DFT results

- Sr4Sb2N in I4/mmm, (100) surface, 12.6 Å film: r²SCAN+SOC (remark: doubtful: it includes the strain energy of another functional's geometry) surface formation energy 0.67 J/m2
- zinc telluride in P6_3mc, (10-10) surface, film thickness 7.4 Å: DFT-LDA (remark: doubtful: it includes the strain energy of another functional's geometry) surface formation energy 0.43 J/m2; vs measured: ZnTe (F-43m): surface energy 0.56 J/m² ((110) face, fracture energy, fracture experiments)
- Ta2Mo2C3 in C2/m, (0 0 1) surface, film thickness 5.2 Å: HSE06 hybrid DFT (remark: doubtful: it includes the strain energy of another functional's geometry) surface formation energy 2.40 J/m2
- Pd4Te in P-421c, (110) surface, 7.6 Å film: r2SCAN meta-GGA surface formation energy 1.19 J/m2
- MnNi3Ga2 in P-3m1, (10-10) surface, 10.5 Å film: GGA-PBEsol surface formation energy 1.96 J/m2
- Pb3Sn2SeTe4 in I4/mmm, (1 1 0) surface, film thickness 12.6 Å: r2SCAN meta-GGA surface formation energy 0.16 J/m2
- Al5Se8 in F-43m, (001) surface, 15.6 Å film: PET-OMat-S (machine-learned potential) surface formation energy 0.04 J/m2
- CsLi2Sb in Pmmn, (1 0 0) surface, film thickness 4.8 Å: HSE06 hybrid DFT surface formation energy 0.35 J/m2
- Ta2Ni3 in P4/nmm, (1 0 0) surface, film thickness 9.4 Å: BLYP (remark: doubtful: it includes the strain energy of another functional's geometry) surface formation energy 2.44 J/m2
- Au3Cu in R-3m, (11-20) surface, film thickness 7.1 Å: HSE06 hybrid DFT (remark: doubtful: it includes the strain energy of another functional's geometry) surface formation energy 1.09 J/m2
- TiCo3Al2 in P4/mmm, (110) surface, 8.2 Å film: GGA-PBEsol surface formation energy 2.13 J/m2
- B1 potassium bromide, (0 0 1) surface, film thickness 19.7 Å: PET-OMat-S (machine-learned potential) surface formation energy 0.10 J/m2
- CrP2 in C2/m, (100) surface, 14.1 Å film: HSE03 (remark: doubtful: it includes the strain energy of another functional's geometry) surface formation energy 1.69 J/m2
- Ta2AgAl3 in P6_3/mmc, (10-10) surface, film thickness 13.4 Å: GGA-PBEsol surface formation energy 2.18 J/m2
- ScRhCoSi2 in I-4m2, (100) surface, 5.8 Å film: optPBE-vdW (remark: doubtful: it includes the strain energy of another functional's geometry) surface formation energy 2.13 J/m2
- Mg3Ir2CuIn3 in P-62m, (10-10) surface, film thickness 6.6 Å: GGA-PBEsol surface formation energy 1.40 J/m2